HISS predicts that interstitial Mo in monoclinic HfO2 [P21/c] (net spin 0 μB at charge 0 and 1 μB at charge -1, in a metastable form at charge 0) (remark: this method missed its lab check) has a (0/-) acceptor level above the valence band of 5.56 eV and a (0/-) acceptor level below the conduction band of 1.02 eV.
HSE06 predicts that the cross-layer W_SeV_Se complex in suspended monolayer 2H-WSe2 (remark: such values missed their lab check) has a (0/-) acceptor level above the valence band of 1.64 eV, a (0/-) acceptor level below the conduction band of 0.44 eV and a position of the 0/-1 defect transition level relative to E_vac of -3.84 eV.
HSE06 predicts that platinum incorporated on the carbon sublattice (PtC) in 4H-silicon carbide (at the 2a Wyckoff position with 4 Si nearest neighbours, average distance 1.89 Å) (remark: spin-orbit coupling matters here, and is left out; less sure for a partly filled d or f shell; a charge may not be stable; the host's gap may be too narrow) has a (2+/+) double donor level above the valence band of 2.04 eV, a (2+/+) double donor level below the conduction band of 1.10 eV, a (+/0) donor level above the valence band of 2.23 eV, a (+/0) donor level below the conduction band of 0.90 eV, a (0/-) acceptor level above the valence band of 3.13 eV and a (0/-) acceptor level below the conduction band of 0.01 eV.
HSE06 gives a hydrogen interstitial defect (H_i) in zinc blende Si0.5Ge0.5 (alloy with ordered site occupancy, spin-only moment 0 μ_B at charge state +1, 1 μ_B at charge state 0, higher-energy metastable configuration at charge state 0) (remark: one charge is never the lowest (negative U)) a (+/0) donor level above the valence band of 0.84 eV and a (+/0) donor level below the conduction band of 0.25 eV.
HSE06 predicts that N_O in amorphous In-Ga-Zn-O (In:Ga:Zn = 1:4:1) (threefold O site in the pristine host, with Ga at 1.91 Å, Zn at 1.92 Å and In at 2.44 Å) (remark: a learned potential made the glass; not checked against measurements, and a related check on crystals missed; one site in one model) has a (+/-) transition level above the valence band of 2.07 eV.
r2SCAN+rVV10 + SOC gives the Cr_Mo-V_Te defect pair in a free-standing 2H-MoTe2 monolayer (remark: such values missed their lab check) a (-/2-) double acceptor level above the valence band of 1.17 eV, a (-/2-) double acceptor level below the conduction band of -0.13 eV and a position of the -1/-2 defect transition level relative to E_vac of -3.77 eV.
r2SCAN+rVV10 + SOC gives S-site Au in free-standing 2H-MoS2 single layer (remark: such values missed their lab check) a (+/0) donor level above the valence band of 0.66 eV, a (+/0) donor level below the conduction band of 1.07 eV, a position of the +1/0 defect transition level relative to E_vac of -5.47 eV, a (0/-) acceptor level above the valence band of 1.61 eV, a (0/-) acceptor level below the conduction band of 0.12 eV and a position of the 0/-1 defect transition level relative to E_vac of -4.52 eV.
r²SCAN gives phosphorus incorporated on the oxygen sublattice (PO) in α-quartz silicon dioxide (total spin moment of 2 μB in the +1 charge state and 1 μB in the 0 charge state) (remark: the spin is unsure; this method missed its lab check) a (+/0) donor level above the valence band of 1.44 eV and a (+/0) donor level below the conduction band of 5.17 eV.
G0W0 from r2SCAN + r2SCAN relaxation energies gives As on Mg's site in MgO [Fm-3m] (remark: a charge may not be stable; the host's gap may be too narrow; not converged with the cell's size; not checked against measurements) a (0/-) acceptor level above the valence band of 6.45 eV and a (-/2-) double acceptor level above the valence band of 6.74 eV.
r2SCAN+rVV10 with HSE06 band edges + a hydrogenic model with r2SCAN's band mass gives a magnesium interstitial defect (Mg_i) in wurtzite cadmium sulphide [P63mc] (remark: a lower state may be missing) a (2+/+) double donor level above the valence band of 2.11 eV, a (2+/+) double donor level below the conduction band of 0.12 eV, a (+/0) donor level above the valence band of 2.20 eV and a (+/0) donor level below the conduction band of 0.03 eV.
r2SCAN with HSE06 band edges gives Re on C's site in C [Fd-3m] (remark: spin-orbit coupling matters here, and is left out; less sure for a partly filled d or f shell; the host's gap may be too narrow) a (+/0) donor level above the valence band of 1.75 eV and a (+/0) donor level below the conduction band of 3.55 eV.
r²SCAN gives a germanium interstitial defect (Ge_i) in silicon (total spin moment of 0 μB in the +2 charge state and 1 μB in the +1 charge state) (remark: one charge is never the lowest (negative U); this method missed its lab check) a (2+/+) double donor level above the valence band of 0.53 eV and a (2+/+) double donor level below the conduction band of 0.24 eV.
r2SCAN with HSE06 band edges + a polaron self-interaction correction gives lithium incorporated on the aluminum sublattice (LiAl) in aluminum arsenide (remark: may be too deep) a (-/2-) double acceptor level above the valence band of 0.99 eV and a (-/2-) double acceptor level below the conduction band of 1.10 eV.
r2SCAN with HSE06 band edges predicts that K on Si's site in alpha-Si3N4 [P31c] (on the 6c site with 4 N neighbours at a mean 1.74 Å) (remark: an unsure finite-size correction; the host's gap may be too narrow) has a (2-/3-) triple acceptor level above the valence band of 3.48 eV and a (2-/3-) triple acceptor level below the conduction band of 2.66 eV.
HISS gives iridium incorporated on the indium sublattice (IrIn) in indium(III) phosphide (total spin moment of 0 μB in the +2 charge state and 1 μB in the +1 charge state) (remark: this method missed its lab check) a (2+/+) double donor level above the valence band of 0.35 eV and a (2+/+) double donor level below the conduction band of 1.38 eV.
r2SCAN+rVV10 gives Ti on S's site in free-standing monolayer 2H-WS2 (remark: such values missed their lab check) a (+/0) donor level above the valence band of 0.25 eV, a (+/0) donor level below the conduction band of 1.72 eV, a position of the +1/0 defect transition level relative to E_vac of -5.70 eV, a (0/-) acceptor level above the valence band of 2.08 eV, a (0/-) acceptor level below the conduction band of -0.11 eV and a position of the 0/-1 defect transition level relative to E_vac of -3.87 eV.